DFT results

[PBEsol on HSE06 geometries] beta-Si₃N₄, Hf-C pair (Hf_Si–C_Si), charge +1, spin 1/2, about C1 symmetry, nucleus: N with 2 Si at 1.70 to 1.71 Å and 1 Hf at 1.99 Å, 2.67 Å from the atom with the most spin: ¹⁴N Fermi contact hyperfine constant = 8.04 MHz, nitrogen-14 anisotropic hyperfine parameter (A∥ − a)/2 = 7.91 MHz, N↑ − N↓ in the atom's Voronoi cell = 0.152 electrons
[DD-PBE0 on HSE06 geometries] GaN, Be-Al pair (Be_Ga–Al_Ga), charge 0, spin 1/2, about Cs symmetry, nucleus: N with 1 Al at 1.89 Å and 2 Ga at 1.94 Å, with the most spin: ¹⁴N Fermi contact hyperfine constant = 25.4 MHz, nitrogen-14 anisotropic hyperfine parameter (A∥ − a)/2 = 35.4 MHz, ¹⁴N quadrupole coupling constant e²qQ/h = 4.65 MHz, N↑ − N↓ in the atom's Voronoi cell = 0.767 electrons
[r2SCAN on HSE06 geometries] AlN, H-Ti pair (Hᵢ–Ti_Al), charge +1, spin 1/2, about Cs symmetry, nucleus: N with 3 Al at 1.88 to 1.89 Å and 1 Ti at 2.07 Å, 2.07 Å from the atom with the most spin (remark: this charge is never the stable one; in a test radical the isotropic part was over 25% off the all-electron value): ¹⁴N Fermi contact hyperfine constant = -1.44 MHz, nitrogen-14 anisotropic hyperfine parameter (A∥ − a)/2 = 1.53 MHz
[HSE06] BN (F4̄3m), Si-Si pair (Si_B–Si_B), charge +1, spin 1/2, about C2v symmetry, nucleus: N with 3 B at 1.55 to 1.57 Å and 1 Si at 1.70 Å, 1.7 Å from the atom with the most spin, mean of 4 alike: ¹⁴N Fermi contact hyperfine constant = 17.2 MHz, nitrogen-14 anisotropic hyperfine parameter (A∥ − a)/2 = 1.77 MHz, ¹⁴N quadrupole coupling constant e²qQ/h = -0.68 MHz, quadrupolar asymmetry parameter η_Q = 0.13, N↑ − N↓ in the atom's Voronoi cell = 0.039 electrons, s-orbital spin population in the atom's PAW sphere = 0.005 electrons